Compound	System	Method	Remark	Shortest bond from adsorbate C to surface Ga [Å]	Largest change in C-F bond length on adsorption [Å]
CF2 on GaN(0001) with one in four top Ga atoms left bare and the other three H-capped	coverage 0.95 × 10¹⁴ cm⁻², molecular state	r2SCAN+rVV10	the slab has an unscreened polarization field; at best metastable, as a reacted form is lower in r2SCAN+rVV10	2.17	-0.035